Crystal & Symmetry & Case & Theory & Remark & Result \\
\hline
LuHfPO2 & P3m1 & temperature: 300 & r²SCAN+rVV10 & - & r2SCAN BTE lattice thermal conductivity along c at 300 K 11.58 W/m·K \\
LiFePtO₄ & Imma, No. 74 & - & r2SCAN & - & magnetization M 0.0 Bohr magnetons per atom \\
LiGa₂SbTe₂(001) surface & I4̄m2, No. 119 & - & r²SCAN+rVV10 & may be polar & surface energy γ 0.7 J m⁻² \\
K₃Na₂LiAsP₁₇ & P1, No. 1 & - & r2SCAN & - & compression modulus 16 GPa \\